Simulation summary

crystal; symmetry; case; functional; result
B6Sb; R-3m; (10-14) surface; DFT-r2SCAN; surface energy σ 1.63 J/m^2
Zr₂SiSe₆; P2₁/m; -; r2SCAN+rVV10; atomic volume 25.7 Å³ per atom